{"formula": "the gas-phase dissociative ionization e⁻ + Si(CF3)F → Si(CF3)⁺ (rearranged) + F + 2 e⁻", "xc": "CCSD(T)//ωB97X-D3(BJ)", "remark": "not checked against measurements", "0 K thermochemical limit for the reaction [eV]": 12.84}